Simulation summary

Formula; Space group; Case; Method; Remark; Result
Zn9Sc2Ca; C2/m; -; MACE-MPA-0 (machine-learned potential); -; lowest zone-center optical phonon frequency (negative if imaginary) 67.74 cm^-1
InCuAgPd2; R3m; neutral silver vacancy, supercell size: 35 atoms; optPBE-vdW; -; DOS near EF (about ±0.4 eV) 0.543 states/eV per atom
V2Pd3S8; P-3m1; two-dimensional (2D) nanosheet, 3L; r2SCAN+D3(BJ)-ATM; -; calculated Eg^dir 1.410 eV
CaCu2Zn2; I4/mmm; (100) surface, 4.1 Å film; HSEsol; -; DOS near EF (about ±0.2 eV) 0.341 states/eV per atom
Zn2Au2Sr; I4/mmm; -; DFT-PBEsol; -; DOS near EF (about ±0.2 eV) 0.413 states/eV per atom
(110)-oriented NiSbAs surface; Pmn21; 8.9 Å slab; DFT-HSE06; -; vacuum work function 4.76 eV
KHS; R3m; sodium atom occupying a potassium lattice site, 1 of 12 replaced; DD-RSH-CAM; -; "calculated maximum bandgap in the neighbourhood of the Fermi energy 6.205 eV; calculated electronic gap between occupied and empty levels 6.205 eV"
(100)-oriented CuAg2Mg surface; I-4m2; 5.9 Å slab; DFT-r2SCAN; -; DOS near EF (about ±0.2 eV) 0.364 states/eV per atom
Fe8Zr2Si3Ge; Amm2; -; MACE-MPA-0 (machine-learned potential); -; "polycrystalline transverse sound velocity 3.201 km s⁻¹; Debye characteristic temperature from elastic data 453.4 K"
Cd8S7Se; Pmm2; neutral cadmium interstitial, supercell size: 32 atoms; CAM-B3LYP; doubtful; calculated maximum bandgap in the neighbourhood of the Fermi energy 2.392 eV
Ti2SnN; -; (11-20) film, about 8 Å thick (on the ordered crystal's own axes); DFT-HSE06; -; DOS near EF (about ±0.2 eV) 0.361 states/eV per atom
HgMgS2; Pna21; -; DFT-r2SCAN; -; ΔEf -0.94 eV/atom
Cu3Ge; P63/mmc; neutral nitrogen interstitial, supercell size: 24 atoms; MS2; -; DOS near EF (about ±0.4 eV) 0.288 states/eV per atom
PtS2; P63mc; two-dimensional (2D) nanosheet, 1-layer-thick film; r2SCAN+D3(BJ); -; "mean nearest-neighbor separation 2.386 Å; vertical distance between the top and bottom atoms 2.490 Å; lattice parameter a 3.525 Å"
(100)-oriented Y3PSb2 surface; I4/mmm; 4.2 Å slab; DFT-HSE06; doubtful: it includes the strain energy of another functional's geometry; surface energy 0.95 J/m²
InSc4YN6; Pm; zirconium atom occupying a scandium lattice site (site 2 of 4), 1 of 16 replaced; DFT-r2SCAN; -; "calculated maximum bandgap in the neighbourhood of the Fermi energy 0.931 eV; calculated electronic gap between occupied and empty levels 0.000 eV"
(100)-oriented Ti2HfSi2 surface; P4/mbm; 10.3 Å slab; DFT (LDA); -; vacuum work function 4.13 eV
(11-20)-oriented Y2Cu2GeSn surface; P3m1; 8.7 Å slab; BEEF-vdW; -; vacuum work function 3.88 eV
Al16Pt7Ti6; Fm-3m; cobalt atom occupying a platinum lattice site (site 1 of 2), 1 of 7 replaced; DFT (LDA); -; DOS near EF (about ±0.4 eV) 0.357 states/eV per atom
(100)-oriented ScYSb surface; P4/nmm; 10.7 Å slab; DFT-PBEsol; -; vacuum work function 3.54 eV
Hf3Pd2Si4; C2/m; -; DFT-r2SCAN; -; ΔEf -0.75 eV/atom
Al8As7Sb; Cm; -; DFT-PBEsol; -; "calculated maximum bandgap in the neighbourhood of the Fermi energy 0.988 eV; calculated electronic gap between occupied and empty levels 0.988 eV"
Al3InP2SbAs; Cm; -; DFT (LDA); -; atomic volume 23.6 Å³ per atom
Ca2PdCu4Ge3; P-4m2; neutral Ge interstitial, 30-atom cell; DFT-r2SCAN; -; DOS near EF (about ±0.4 eV) 0.360 states/eV per atom
Pt3V12As; Pmmm; -; HISS; doubtful: the average over energy may be far from the value at the Fermi level itself, and can even change the other way; DOS near EF (about ±0.4 eV) 0.534 states/eV per atom
(100)-oriented ThCr2Si2-type Fe2NpGe2 surface; -; 4.0 Å slab; DFT-PBEsol; -; calculated energy gap 0.00 eV
Nb3Sc6Li2NaN12; Fmm2; -; DFT-r2SCAN; -; atomic volume 11.1 Å³ per atom
Al3Mn8Hf; P3m1; -; DFT-PBEsol; -; "DOS near EF (about ±0.4 eV) 1.038 states/eV per atom; spin polarization P close to the Fermi level 2.29 %; largest on-site spin moment 0.877 μB"
MoPO4; Cmcm; neutral molybdenum interstitial, supercell size: 48 atoms; DFT-PBEsol; "not the ground state; doubtful: the cell isn't fully relaxed"; calculated electronic gap between occupied and empty levels 0.000 eV
Co3C2Se2O10; C2/m; -; DFT-r2SCAN; -; largest on-site spin moment 2.649 μB
Mg2Pd4AuBi; R-3m; (11-20) surface, 9.1 Å film; r2SCAN+SOC; -; DOS near EF (about ±0.2 eV) 0.402 states/eV per atom
In2Sb4Te9; Cm; two-dimensional (2D) nanosheet, 1-layer-thick film; HSE06+D3; -; average electron effective mass 0.53 m0